DFT results

## SiH4* dissociation to SiH3* and H* on the Co/Si-terminated CoSi(100) surface at a preadsorbed Co coverage of 20.5 nm⁻², 1.17 nm² cell
r2SCAN+rVV10//rev-vdW-DF2 results
remark: the same calculation in rev-vdW-DF2 missed its lab check on clean surfaces' barriers; the energy of spin polarization is rev-vdW-DF2's; an adsorbed state may be short-lived; the barrier may be too low, as DFT didn't follow the whole path; the slab's lower magnetic state isn't used
reverse activation barrier from the separately adsorbed products: 1.30 eV

## gas-phase reaction TaCl5(NCMe) → TaCl5 + MeCN, NCMe: acetonitrile
ωB97M-V//PBE0-D3(BJ) results
remark: not checked against measurements
bond dissociation enthalpy at 298 K: 78.1 kJ/mol
Gibbs energy of reaction at 298 K and 1 bar: 33 kJ/mol
Gibbs energy of reaction at 500 K and 1 bar: 0.0 kJ/mol
Gibbs energy of reaction at 700 K and 1 bar: -31 kJ/mol

## HfO2 in the tetragonal P42/nmc structure with Gd replacing 6.25% of the cations, charge-balanced by vacancies on 1.56% of the O sites, clamped to the polar phase's (111) plane at 0% biaxial strain, in its own lowest orientation, one quasi-random Hf30Gd2O63 cell
PBEsol results
remark: the same calculation in r2SCAN+rVV10 missed its lab check; the tetragonal cell is distorted, and is tetragonal only on average
mean static permittivity (at fixed strain): 34.8
static permittivity normal to the film (at fixed strain, with its fourfold axis at about 55° to the film's normal): 31.2
lowest principal static permittivity (at fixed strain): 22.7
middle principal static permittivity (at fixed strain): 34.3
highest principal static permittivity (at fixed strain): 47.4

## GaN, gadolinium atom occupying a gallium lattice site (Gd_{Ga}), neutral, 1e20 defects/cm³, averaged over directions
HSE06 (partly with r2SCAN force constants) + T-matrix and Boltzmann transport results
remark: the same calculation in r2SCAN missed its lab check; from a small supercell, whose images affect the defect strongly
reduction of the lattice thermal conductivity at 300 K: 59 %
added thermal resistivity at 300 K: 6.0 m K/kW

## ZnInGaO4 (R3m, rhombohedral), fluorine atom occupying an oxygen lattice site (F_{O}), on the 3a site with 1 Ga + 3 Zn neighbours at a mean 1.98 Å
DD-RSH-CAM + a hydrogenic model with r2SCAN's band mass results
remark: the host's gap may be too wide; this method missed its lab check
transition level above valence band (+1/0): 4.44 eV
transition level below conduction band (+1/0): 0.03 eV

## reaction TaH3Cp2* + H* → TaH2Cp2* + H2* on Si-terminated TaSi2(10-12)
harmonic transition-state theory on r2SCAN+rVV10//rev-vdW-DF2 results
remark: the same calculation in rev-vdW-DF2 missed its lab check on barriers
log10 of the forward rate constant in s⁻¹ (200 °C, per site at unit coverages): 2.0
log10 of the forward rate constant in s⁻¹ (300 °C, per site at unit coverages): 3.9
log10 of the forward rate constant in s⁻¹ (400 °C, per site at unit coverages): 5.2
log10 of the backward rate constant in s⁻¹ (300 °C, per site at unit coverages): -1.2

## GSF structure at u = ½ of 1/3[1-100] on the (0001) plane of hcp Ru0.917Ti0.083 (random alloy), without segregation
RPBE on r2SCAN geometries results
remark: not checked against measurements
generalized stacking fault energy: 745 mJ/m²

## the reaction chain-C6* → CCCC* + C2* on Ru(10-15), chain-C6: a chain of bare carbon atoms
rev-vdW-DF2 results
remark: this method missed its lab check
activation barrier from the adsorbed reactant: 0.89 eV

## AlCl + H → Al + HCl (all species adsorbed on Cu(111))
harmonic transition-state theory on rev-vdW-DF2 results
remark: this method missed its lab check on barriers; only an estimate, as no saddle converged
log10 of the forward rate constant in s⁻¹ (200 °C, per site at unit coverages): -6.4
log10 of the forward rate constant in s⁻¹ (300 °C, per site at unit coverages): -2.6
log10 of the forward rate constant in s⁻¹ (400 °C, per site at unit coverages): 0.1

## ZnSe (F-43m, cubic), 60° perfect dislocation, Burgers vector 1/2⟨110⟩, line along ⟨110⟩, glide plane (111), core structure: glide set, with a 5/7 ring and a single period, dipole array with cores 20 Å apart
r2SCAN results
remark: this method missed its lab check; depends a little on where the elastic correction puts the line; the structures' cores lie at unlike spacings
core energy above that of the lowest structure in r2SCAN (mean of the Se and Zn cores): 0.157 eV/Å

## intermediate of the gas-phase ligand exchange Ru(Me-amd)2(CO)2 + BH3 → RuH(Me-amd)(CO)2 + BH2N(C(CH3)(NCH3))(CH3), singlet, with both the old and the new bonds; Me-amd: N,N'-dimethylacetamidinate
ωB97X-D3(BJ) results
Ru-N distance (bond that the reaction breaks): 2.10 Å
Ru-N Mayer bond order (bond that the reaction breaks): 0.45
B-H distance (bond that the reaction breaks): 1.30 Å
B-H Mayer bond order (bond that the reaction breaks): 0.55
Ru-H distance (bond that the reaction forms): 1.71 Å
Ru-H Mayer bond order (bond that the reaction forms): 0.41

## amorphous SiO2 with an areal OH density of 4.1 groups/nm², reaction O-H* + O-Ru(EtCp)* → (O)2Ru* + EtCpH (later ligand exchange; following O-H* + Ru(EtCp)(dmpd) → O-Ru(EtCp)* + Hdmpd; the grafted Ru is bonded to one O and one OH of the surface; dmpd = 2,4-dimethylpentadienyl), 1.45 nm² cell
HSE06-D3(BJ)//r2SCAN+rVV10 results
remark: not checked against measurements; may be largely strain; one patch of a glass that a learned potential made
reaction energy (to the separated products): 4.06 eV
reaction energy (to the adsorbed products, before desorption): 0.89 eV
desorption energy of the gaseous product: 3.17 eV

## CH3NCH* → CH3N* + CH* on Si/CoSi2(111) (Si-terminated substrate, 13.5 added Si/nm²), 1.12 nm² cell
rev-vdW-DF2 results
remark: the surface itself rearranges
C-N distance in the transition state (breaking bond): 2.09 Å
magnitude of the transition state's imaginary frequency (rigid slab): 444 cm-1
net Bader charge on the adsorbate in the transition state: -2.38 e
zero-point correction to the forward barrier: -0.06 eV

## gas-phase reaction SiBr2I2 → SiBrI2 + Br
ωB97M(2)//PBE0-D3(BJ) results
remark: not checked against measurements
reaction enthalpy at 298 K: 357.1 kJ/mol

## 2H-WSe2 (space group P63/mmc) with As replacing 1% of the Se atoms (3.2×10²⁰ cm⁻³), bulk layered crystal, periodic array of neutral dopants, at the undoped r2SCAN+rVV10 lattice
r2SCAN on r2SCAN+rVV10 geometries results
remark: not checked against measurements
change from spin-orbit coupling in the Fermi level's depth in the band (undoped host with as many holes in rigid bands): -0.033 eV

## Al3Nb (I4/mmm, tetragonal), 0.2 at.% excess Nb, D022 structure
r2SCAN + dilute-defect thermodynamics results
remark: this method missed its lab check on diffusion in compounds
effective activation energy at 300 °C of diffusion by the Al vacancy, formation plus migration (along c): 2.94 eV
effective activation energy at 300 °C of diffusion by the Al antisite-vacancy pair, formation plus migration (along c): 13.74 eV
effective activation energy at 300 °C of diffusion by the Al interstitial, formation plus migration (along c): 5.93 eV

## gas-phase conversion of Ir(CH2CHCH2)(CO)3 to Ir(SiH3)(CO)3 via silylation by Si2H6 with release of SiH3CH2CHCH2
PW6B95-D3(BJ)//ωB97X-D3(BJ) results
remark: not checked against measurements
reaction enthalpy at 298 K: -27.4 kJ/mol

## Si, lithium–vacancy complex (Li_{i}–V_{Si}), net spin 2 μB at charge +1 and 3 μB at charge 0
r2SCAN results
remark: the spin is unsure; other motions may carry the capture; from an extrapolated curve; such barriers missed their lab check, and real ones can be far lower
Marcus capture barrier (electron capture at charge +1): 0.75 eV

## unsupported (10-10) nanosheet of 6 cation layers taken from the wurtzite polymorph of ZnO (P6_3mc), at +2% biaxial strain, bare
r2SCAN+rVV10 results
remark: not checked against measurements
polar displacement in the film's middle as a share of the bulk's (along the bulk's direction): 101 %
polar displacement of the cations relative to the anions in the film's middle (in-plane magnitude): 0.669 Å
polar displacement of the cations relative to the anions in the film's middle (out-of-plane magnitude): 0.001 Å

## parallel-stacked BN bilayer with the top-layer anions directly above the bottom-layer cations, under a vertical pressure of 8 GPa, sites lettered from the bottom, anions in capitals
rev-vdW-DF2 results
remark: not checked against measurements; sensitive to the choice of valence shells
interlayer spacing between the facing atomic planes: 2.895 Å

## Cu substituting for Rh at the Σ3 (111)[1-10] symmetric tilt grain boundary in CsCl-type RhAl, one solute atom per 0.61 nm²
RPBE results
remark: not checked against measurements; the solute relaxes over 1 Å off that site
segregation energy from a substitutional site in bulk RhAl (negative if bound) (most stable site): -0.50 eV

## a-HfO2 slab with 6.7 surface OH per nm², reaction Mo(C6H6)2 → Mo(C6H6)* + C6H6, 1.19 nm² cell, gas at 10 Pa
transition-state theory on optB88-vdW//r2SCAN+rVV10 results
remark: not checked against measurements; one patch of a glass that a learned potential made
Arrhenius activation energy of desorption of the gaseous product (250 °C): 0.50 eV
log10 of the rate constant of desorption of the gaseous product in s⁻¹ (250 °C): 10.2

## Al8Mo3 (C2/m), off-center Cl on Mo's site, the 2a Mo site, cell with β = 101°
r2SCAN results
relaxation volume (220-site supercell): 11.6 Å³
distance from the defect atom to the nearest Al atom: 2.35 Å
displacement of the Cl defect atom from the center of its site: 1.00 Å

## amorphous In-Ga-O with In:Ga = 3:1, O atom (bonded to 4 In; 2.96 Å from the defect) at an O vacancy holding one H (charge +1; as H on metal; the missing O was bonded to 3 In; nearest metals In at 2.0 Å, In at 2.1 Å, In at 2.2 Å, In at 3.7 Å and In at 3.7 Å)
r2SCAN results
remark: not checked against measurements; a learned potential made the glass; without the cell's charged background, about 0.2 eV higher per unit of positive charge; with the core hole its sign may differ
initial-state O 1s binding-energy shift (relative to its element's mean in the defect-free film): 0.15 eV
initial-state O 1s binding-energy shift (relative to the same atom without the defect): 0.23 eV